Calculated properties

| Formula | Symmetry | expt. | Functional | Result |
|---|---|---|---|---|
| CoThCl6 | P42/mcm | - | r2SCAN+U+rVV10 | calculated density 3.28 g/cm³; formation energy with respect to competing phases 156 meV/atom |
| rutile MgF$_{2}$ | P4$_{2}$/mnm | density = 3.2 g/cm³, cohesive energy = 363.7 kcal/mol (298 K) | r²SCAN | calculated density 3.18 g/cm³; formation energy with respect to competing phases -3803 meV/atom; E$_{coh}$ 4.99 eV atom⁻¹ |
| cubic Mn$_{2}$PdSi | Fm-3m | - | r²SCAN | calculated density 7.14 g/cm³; formation energy with respect to competing phases 173 meV/atom; E$_{coh}$ 4.11 eV atom⁻¹; density of states at the Fermi level 0.45 per eV per atom |
| RhVOF4 | Pc | - | r2SCAN+U | calculated density 5.06 g/cm³; formation energy with respect to competing phases 57 meV/atom; density of states at the Fermi level 0.27 per eV per atom |